First-principles data

- tetragonal magnesium fluoride: OFR2 theoretical band gap 7.20 eV [experimental value: band gap 12.2 eV]
- cubic hafnium(IV) nitride [I-43d]: r²SCAN+rVV10 elastic constant C33 433 GPa, elastic constant C44 119 GPa, elastic constant C66 119 GPa